First-principles data

| Formula | Symmetry | System | Theory | Remark | Result |
|---|---|---|---|---|---|
| the gas-phase protolysis In(CH3O)Cl2 + CH3OH → In(CH3O)2Cl + HCl | - | - | collision-limit rate theory on CCSD(T)//ωB97X-D3(BJ) | the same calculation in ωB97M-V missed its lab check on rates; no saddle was found, and the real rate may be far lower | log10 of an upper limit on the rate constant (cm³ molecule⁻¹ s⁻¹) at 100 °C in the high-pressure limit -21.4; log10 of an upper limit on the rate constant (cm³ molecule⁻¹ s⁻¹) at 200 °C in the high-pressure limit -19.1; log10 of an upper limit on the rate constant (cm³ molecule⁻¹ s⁻¹) at 300 °C in the high-pressure limit -17.5; log10 of an upper limit on the rate constant (cm³ molecule⁻¹ s⁻¹) at 400 °C in the high-pressure limit -16.4 |
| alpha-aluminum(III) oxide | - | Mo_Al, charge +1, spin 1, about C1 symmetry, nucleus: Al with 6 O at 1.83 to 1.99 Å, 3.54 Å from the atom with the most spin, mean of 2 alike | r2SCAN on HSE06 geometries | the isotropic part lacks core polarization | ²⁷Al isotropic hyperfine coupling constant 6.75 MHz; ²⁷Al anisotropic hyperfine constant b (A∥ = a + 2b) 0.84 MHz |
| amorphous In-Ga oxide (In:Ga = 1:2) | - | O atom (bonded to 3 In and 1 Ga; 3.08 Å from the defect) at interstitial H (charge -1; as H on metal; nearest metals In at 1.8 Å, Ga at 2.3 Å, Ga at 2.5 Å, In at 3.0 Å and In at 3.1 Å) | LAK on r2SCAN geometries | such values missed their lab check; a learned potential made the glass; usually not the lowest form at this charge | ¹⁷O quadrupole coupling constant (C_Q) 1.15 MHz |
| amorphous Ta2O5 with 4.7 OH per nm² | - | reaction O-Zr(C5H5)(NMe2)2* + H2O → O-Zr(C5H5)(NMe2)(OH)* + HNMe2 (co-reactant's ligand exchange; following O-H* + ZrCp(NMe2)3 → O-Zr(C5H5)(NMe2)2* + HNMe2; the grafted Zr is bonded to one O of the surface; one surface proton has also moved), 1.27 nm² cell | HSE06-D3(BJ)//r2SCAN+rVV10 | r2SCAN+rVV10 missed its lab check on barriers; a barrierless path may exist; a lower path may exist; one patch of a glass that a learned potential made; other bonds change too; the starting surface has a lower form | Ea,rev (from adsorbed products) 1.82 eV; max(Ej − Ei) over all states i and later states j of the reaction path, including the desorbed state 0.73 eV |
| α-cristobalite SiO2(101) with 4.9 single silanols per nm² | - | band of the bend of OH bonded to Si (the lower in wavenumber of 2 such; one mode per cell) at the reacting site after the step O-SiMe3* + SiH(NMe2)3 → O-SiH(NMe2)2* + SiMe3(NMe2) (earlier: SiMe3(NMe2) binds at O-H and loses NMe2 as HNMe2), 1.6 nm² cell | r2SCAN+rVV10 | the product may have lower forms | share of the assigned vibration in the band 60 % |
| wurtzite gallium mononitride | - | (N_i + P_N) complex, charge 0, Cs symmetry, local vibrational mode: the highest of 4, shared by the defect's N and P | r2SCAN | - | ν_harm 1021 cm-1; harmonic LVM frequency (defect nitrogen as ¹⁵N instead of ¹⁴N) 998 cm-1 |
| strontium difluoride (SrF2) | Fm-3m | fluorite-type structure, in shear on (111) along [11-2], other stresses relaxed | r2SCAN | - | relative volume change at 1.4% shear strain 0.0 %; relative volume change at 3.5% shear strain 0.0 %; relative volume change at 7% shear strain 0.0 %; relative volume change at 10.5% shear strain 0.1 %; relative volume change at 14% shear strain 0.2 %; relative volume change at 17.5% shear strain 0.5 % |
| freestanding (111)-oriented HfO2 thin film 5 cation layers thick, cut from the ferroelectric orthorhombic Pca2_1 phase | - | polar axis c, with 4 × (O added as a peroxide) on each face per 45 Å² cell | LDA on r2SCAN+rVV10 geometries | not checked against measurements; the relaxation didn't fully converge; unsure, as the film's gap is nearly or fully closed in r2SCAN+rVV10; without spin, though a triplet is lower in r2SCAN+rVV10 | vacuum level step across the film (positive-polarization side minus negative-polarization side) 0.47 eV |
| 3R-moly disulfide | - | I_S, on the 3a site with 3 Mo neighbours at a mean 2.40 Å | HSE06 | a charge may not be stable; this method missed its lab check | lowest stable charge state q -1 e |
| FE PbZr0.5Ti0.5O3 (tetragonal, P4mm, (001) orientation) between the Co-terminated faces of two CoAl(001) electrodes shorted together | - | 17 cation planes thick, ending in (Zr,Ti)O2, ordered alloy, CsCl-type CoAl strained to fit the film, abrupt single-domain model | PBEsol on r2SCAN+rVV10 geometries | the same calculation in r2SCAN+rVV10 missed its lab check; sensitive to spin; a band edge is near the Fermi level in r2SCAN+rVV10, so carriers may spill into the film; includes any change in the interface's bonding | Φn(P away from electrode) − Φn(P toward electrode) 1.13 eV |
| β-trisilicon tetranitride | - | vanadium incorporated on the Si sublattice, charge -1, spin 1, about Cs symmetry, nucleus: N with 2 Si at 1.69 Å and 1 V at 1.94 Å, 1.94 Å from the atom with the most spin | DD-PBE0 on HSE06 geometries | the sign means little, as η is near 1 | ¹⁴N quadrupole coupling constant e²qQ/h -1.41 MHz |
| amorphous In-Zn oxide (In:Zn = 1:1) | - | Zn atom (bonded to 5 O; 3.93 Å from the defect) at interstitial H (charge -1; as H on metal; nearest metals Zn at 1.6 Å, In at 2.0 Å, Zn at 2.4 Å, Zn at 2.7 Å and Zn at 3.1 Å) | r2SCAN | such values missed their lab check; a learned potential made the glass; usually not the lowest form at this charge; includes a lasting rearrangement of the glass | ⁶⁷Zn C_Q 30.2 MHz; quadrupole asymmetry parameter η 0.86 |
| cyclo[CH2CH2CH2CHCH]_ads → cyclo[CH2CH2CHCHCH]_ads + H_ads at the Si/Ti-terminated Ti5Si3(0001) surface | - | - | RPBE//rev-vdW-DF2 | the program warned about an electronic state | activation energy from the adsorbed reactant 0.91 eV; Ea,app (from the gas-phase reactant) 0.22 eV |
| SiH2(NEt2)2 adsorbed on bare Cu2O(111) | - | coverage 0.81 per nm², reacted: split into SiC8H21N2 (on Cu and O) and H (on Cu), 1 Si-H bond opened | RPBE-D3//r2SCAN+rVV10 | not checked against measurements; other products may be lower | adsorption energy with surface reaction, referenced to the gas-phase molecule (exothermic negative) -3.13 eV |
| amorphous ternary oxide containing indium and gallium in a mole ratio of 1 to 1 | - | Ga atom (with a share of the trapped electrons; neighbours O at 1.91, 1.93 and 1.94 Å; nearest metal Ga at 2.45 Å; 1.86 Å from the defect) at an O vacancy (charge 0; the missing O was bonded to 3 Ga; nearest metals Ga at 1.4 Å, Ga at 1.9 Å, Ga at 2.3 Å, In at 3.4 Å and Ga at 3.7 Å) | r2SCAN | a learned potential made the glass | change in s-orbital occupation in the atomic sphere relative to the same atom in the defect-free structure 0.13 |
| reduced-density amorphous InGaZnO4 (ρ = 5.24 g cm⁻³) | - | O atom (neighbours Ga at 1.84 Å (which has 4 O), Zn at 1.87 Å (3 O), Zn at 1.90 Å (3 O); 3.25 Å from the defect) at an O vacancy with one H 2.5 Å away (charge -1; as H on metal; the missing O was bonded to 1 In and 2 Zn; the metals nearest to the vacant site are Zn at 1.2 Å, In at 1.9 Å, Zn at 2.8 Å, Ga at 3.1 Å and Ga at 3.4 Å) | r2SCAN ΔSCF | not checked against measurements; a learned potential made the glass; metals trap two of the electrons, and in HSE06 such forms are almost never as stable as charge +1; without the cell's charged background, about 0.2 eV higher per unit of positive charge | XPS chemical shift ΔEb of the O 1s level relative to its mean in the defect-free film 0.81 eV |